{"formula": "Cd1 Ga1 In1 P4 Sn1", "sg": "I-4, No. 82", "xc": "HSE06+D3", "theoretical least direct gap [eV]": 1.76, "theoretical band gap with spin-orbit coupling [eV]": 1.73, "density [g/cm³]": 4.82, "energy above competing phases [meV/atom]": 11}
{"formula": "Ir1 O6 Sb1 Ti1", "sg": "P42nm, No. 102", "xc": "r²SCAN", "density [g/cm³]": 7.64, "energy above competing phases [meV/atom]": 26, "cohesive energy [eV/atom]": 5.39}